{"formula": "the reaction Mo(C2H4)F4* → MoF4* + C2H4* on Mo(110)", "xc": "r2SCAN+rVV10//rev-vdW-DF2", "remark": "this method puts whole depositions too far uphill", "reaction energy for separately adsorbed reactants and products [eV]": -0.54}
{"formula": "α-cristobalite SiO2(101) with 4.9 Si-H per nm²", "case": "reaction Si-H* + SiMe3(NMe2) → Si-SiMe3* + HNMe2 (SiMe3(NMe2) = (dimethylamino)trimethylsilane), 1.63 nm² cell", "xc": "rev-vdW-DF2//r2SCAN+rVV10", "remark": "not checked against measurements", "energy change of reaction from isolated reactants to adsorbed products [eV]": 0.28, "ΔEr for non-interacting reactants going to non-interacting products [eV]": 0.46, "ΔE_des (gaseous product) [eV]": 0.17}
{"formula": "elementary step cyclo[C(CH2CH3)CH2CH2CH2CH2CH]* → cyclo[C(CH2CH3)CH2CH2CH2CHCH]* + H* on the Ru(10-11) surface", "xc": "optB88-vdW//rev-vdW-DF2", "remark": "not checked against measurements", "reaction energy for separately adsorbed reactants and products [eV]": -0.58}
{"formula": "decomposition of adsorbed Ir(CH2CHCH2)(CH2CHCH) to adsorbed Ir(CH2CHCH2) and adsorbed CH2CHCH on the Ir(211) surface", "xc": "optB88-vdW//rev-vdW-DF2", "remark": "this method puts whole depositions too far uphill", "reaction energy for separately adsorbed reactants and products [eV]": -0.42}
{"formula": "hydrogenated a-SiCN containing 39 atom % H (Si36N22C28H54 supercell)", "case": "reaction Si-H + HF → Si-F + H2 of one molecule with one Si-H bond, at one 1.47 Å bond picked as typical, with the attacked Si bonded to 1 H and 3 N, and the leaving H to 1 Si", "xc": "PBE0-D3(BJ) on r2SCAN+rVV10 geometries", "remark": "the same calculation in r2SCAN+rVV10 missed its lab check on reaction energies; the glass is a bond-switching model", "overall reaction energy from the separated molecule and glass to the reacted glass and gaseous by-product (negative if exothermic) [eV]": -1.30}
{"formula": "fragmentation of cyclo[C(CH2CH3)(SiCl)CHCHCHCH] into ethylcyclopentadienyl and SiCl (all species adsorbed) on the (011) plane of IrSi (Si termination, axes ordered b < a < c)", "xc": "r2SCAN+rVV10//rev-vdW-DF2", "remark": "not checked against measurements", "reaction energy for separately adsorbed reactants and products [eV]": 0.17}
{"formula": "W (110), bare", "case": "reaction [C4H7O]* + Hf(MeCp)2Me(OMe) → Me* + [C4H7O]Hf(MeCp)2(OMe)* (Hf(MeCp)2Me(OMe) = methoxo(methyl)bis(methylcyclopentadienyl)hafnium) at a full inhibitor layer of butanal (bound by butanal → C4H7O* + ½ H2; 4.0 per nm²), 1.48 nm² cell", "xc": "rev-vdW-DF2//r2SCAN+rVV10", "remark": "not checked against measurements; a product has no bond to the surface, and might desorb", "energy change of reaction from isolated reactants to adsorbed products [eV]": -0.45}
{"formula": "a-HfO2 slab with 6.7 surface OH per nm²", "case": "reaction [C4H10N]* + Hf(NMe2)4 → NMe2* + [C4H10N]Hf(NMe2)3 (Hf(NMe2)4 = tetrakis(dimethylamido)hafnium) at a full inhibitor layer of butylamine (bound by BuNH2 + OH* → C4H10N* + H2O; 4.2 per nm²), less one molecule per cell,, 1.19 nm² cell", "xc": "optB88-vdW//r2SCAN+rVV10", "remark": "not checked against measurements; one patch of a glass that a learned potential made", "ΔEr for non-interacting reactants going to non-interacting products [eV]": 0.44}
{"formula": "the reaction TiCpCl2* → TiCpCl* + Cl* on Al-terminated γ-TiAl(110)", "xc": "optB88-vdW//rev-vdW-DF2", "remark": "this method puts whole depositions too far uphill", "reaction energy for separately adsorbed reactants and products [eV]": 0.22}
{"formula": "N2H4* dissociation to 2 NH2* on the Hf/N termination of HfN(100)", "xc": "rev-vdW-DF2", "remark": "not checked against measurements; the program warned about an electronic state", "reaction energy for separately adsorbed reactants and products [eV]": -2.72}
{"formula": "the reaction Al(CH3)2* + RhCl3* → Al(CH3)2Cl* + RhCl2* on Rh(111)", "xc": "rev-vdW-DF2", "remark": "this method puts whole depositions too far uphill", "reaction energy for separately adsorbed reactants and products [eV]": -0.04}
{"formula": "Si(111) with one H on each top Si atom", "case": "etch step (*Si)SiF3 + F2(g) → *SiF + SiF4(g) (F2 breaking the last Si-Si back bond), 1.15 nm² cell", "xc": "r2SCAN+rVV10", "remark": "not checked against measurements", "energy change of reaction, separated reactants to products after desorption [eV]": -7.91}
{"formula": "hydroxylated hexagonal-phase La2O3 (0001) (OH coverage = 10.0 nm⁻²)", "case": "reaction O-H* + HfCl4 → O-HfCl3* + HCl (first ligand exchange), 1.20 nm² cell", "xc": "ωB97M-V//r2SCAN+rVV10", "remark": "not checked against measurements", "reaction energy ΔE, separated reactants → separated products, at the most favorable site found [eV]": -2.92}
{"formula": "loss of one H atom from adsorbed CH2C(CH2)NH to the surface, forming CH2C(CH2)N* and H*, on Al-terminated CuAl2(001) (θ phase)", "xc": "r2SCAN+rVV10//rev-vdW-DF2", "remark": "not checked against measurements; the surface itself rearranges", "reaction energy for separately adsorbed reactants and products [eV]": 0.17}
{"formula": "elementary step *CH3CHCH → *CH2CHCH + *H on the Si/Ti-terminated (131) facet of TiSi2 (C54 structure, a < b < c)", "xc": "rev-vdW-DF2", "remark": "not checked against measurements", "reaction energy for separately adsorbed reactants and products [eV]": 0.10}
{"formula": "Si27C18O45H54 supercell representing low-k OSG (SiCOH) with 2 terminal methyls per 3 Si", "case": "reaction Si-CH3 + HBr → Si-Br + CH4 of one molecule with one Si-CH3 bond, at one 1.84 Å bond picked as typical, with the attacked Si bonded to 3 O and 1 C, and the leaving C to 3 H and 1 Si at angles of 110°, 112° and 112° to the bond", "xc": "rev-vdW-DF2 on r2SCAN+rVV10 geometries", "remark": "the same calculation in r2SCAN+rVV10 missed its lab check on reaction energies; the glass is a bond-switching model", "overall reaction energy from the separated molecule and glass to the reacted glass and gaseous by-product (negative if exothermic) [eV]": -0.92}
{"formula": "surface reaction SiI2(CH3)2_ads → SiI(CH3)2_ads + I_ads on single-crystal Cu(111)", "xc": "r2SCAN+rVV10//rev-vdW-DF2", "remark": "not checked against measurements; an adsorbate has partly split", "reaction energy for separately adsorbed reactants and products [eV]": -1.66}
{"formula": "SiHI3(a) → SiI3(a) + H(a) on the Si-terminated (112) face of the tetragonal polymorph of WSi2", "xc": "optB88-vdW//rev-vdW-DF2", "remark": "not checked against measurements; a pose with a barely broken bond is lower", "reaction energy for separately adsorbed reactants and products [eV]": -1.43}
{"formula": "step in which surface-bound Al(N(CH3)2)2 and ScBr3 react to leave Al(N(CH3)2)2Br and ScBr2 bound to the (111) face of Al3Sc terminated by aluminum and scandium", "xc": "r2SCAN+rVV10//rev-vdW-DF2", "remark": "this method puts whole depositions too far uphill", "reaction energy for separately adsorbed reactants and products [eV]": 0.69}
{"formula": "the reaction TaNBr* → TaN* + Br* on N-terminated ε-TaN(10-11)", "xc": "r2SCAN+rVV10//rev-vdW-DF2", "remark": "this method puts whole depositions too far uphill", "reaction energy for separately adsorbed reactants and products [eV]": 0.09}
{"formula": "amorphous Si3N4 with 4.3 NH2 and 4.3 NH per nm²", "case": "reaction Ru(tmm)(CO)3 → Ru(tmm)(CO)2* + CO (Ru(tmm)(CO)3 = tricarbonyl(trimethylenemethane)ruthenium) at a full inhibitor layer of benzenethiol (bound by PhSH + NH2* → C6H5S* + NH3; 3.4 per nm²), less one molecule per cell,, 1.16 nm² cell", "xc": "optB88-vdW//r2SCAN+rVV10", "remark": "not checked against measurements; its edge-sharing tetrahedra may be unusually reactive; one patch of a glass that a learned potential made; the slab has a lower form", "energy change of reaction from isolated reactants to adsorbed products [eV]": 0.73, "ΔEr for non-interacting reactants going to non-interacting products [eV]": 0.94}
{"formula": "the reaction Al(N(CH3)2)(Cp)* → Al(N(CH3)2)* + (Cp)* on Al-terminated Al3Ta(110)", "xc": "rev-vdW-DF2", "remark": "this method puts whole depositions too far uphill", "reaction energy for separately adsorbed reactants and products [eV]": 0.64}